Computed values

At the r2SCAN+rVV10 level, gallium telluride (20-1) with a nickel monoaluminide (110) overlayer (remark: this method failed a lab check: work of separation) shows an interfacial work of separation of 0.34 J/m^2.
According to r²SCAN, the ZrBi–gallium nitride (0001) interface has an interface energy E_int of 1.19 J/m^2.